Calculated properties

r2SCAN with HSE06's shift predicts that a-Se50Si20Te30 (remark: a learned potential made the glass) has a n(1550 nm) of 2.796.
r2SCAN with HSE06's shift gives a-Ge37S25As22Se16 (remark: a learned potential made the glass) a n(1550 nm) of 3.079.
r2SCAN with HSE06's shift gives a-Se89As11 (remark: a learned potential made the glass) a n(1550 nm) of 2.704.
r2SCAN with HSE06's shift predicts that a-Se37Ge33Sb30 (remark: a learned potential made the glass) has a n(1550 nm) of 4.280.
r2SCAN with HSE06's shift gives a-Te59In20Ge12As9 (remark: a learned potential made the glass) a n(1550 nm) of 3.972.
r2SCAN with HSE06's shift gives a-Se76Sn11In7Te6 (remark: a learned potential made the glass) a n(1550 nm) of 2.990.
r2SCAN with HSE06's shift predicts that a-Se46As37Te17 (remark: a learned potential made the glass) has a n(1550 nm) of 3.087.
r2SCAN with HSE06's shift gives a-Ge34Se28Te28As10 (remark: a learned potential made the glass) a n(1550 nm) of 3.613.
r2SCAN with HSE06's shift predicts that a-Ge37Te27Se25As11 (remark: a learned potential made the glass) has a n(1550 nm) of 3.763.
r2SCAN with HSE06's shift gives a-Te49Ge35Si16 (remark: a learned potential made the glass) a n(1550 nm) of 4.276.
r2SCAN with HSE06's shift gives a-Te55S30Sb15 (remark: a learned potential made the glass) a n(1550 nm) of 4.103.
r2SCAN with HSE06's shift predicts that amorphous Ge47Si15Te29S9 (remark: a learned potential made the glass) has a n(1550 nm) of 4.118.
r2SCAN with HSE06's shift gives amorphous Ge22As6Te49Se23 (remark: a learned potential made the glass) a n(1550 nm) of 3.879.
r2SCAN with HSE06's shift gives a-Te54Sb28As13Ge5 (remark: a learned potential made the glass) a n(1550 nm) of 4.953.
r2SCAN with HSE06's shift predicts that a-Si37Se37Ge21Ag5 (remark: a learned potential made the glass) has a n(1550 nm) of 3.531.
r2SCAN with HSE06's shift predicts that amorphous As48Ga8In7Se37 (remark: a learned potential made the glass) has a n(1550 nm) of 3.284.